O vacancy near the amorphous HfO2/amorphous SiO2 interface, 0.3 Å into the amorphous HfO2 from interface 1, total charge 0, reaction: the O vacancy + H2 → 2 H on its cations / HISS (remark: one path at one site in one model; the H2 is bound to the site; not checked against measurements) / ΔETS vs. neutral site + H2(g): 0.89 eV / EFS relative to neutral site + H2(g): -0.70 eV
regular Si-O bond near the interface of SiO2 on Si(001), 0.7 Å into the amorphous SiO2 from interface 1, total charge 0, reaction: among the atoms of Si-O + H2, a step that breaks H-H and forms Si-H and O-H / HSE06 (remark: one path at one site in one model; a more direct path may be much lower; not checked against measurements) / ΔETS vs. neutral site + H2(g): 2.57 eV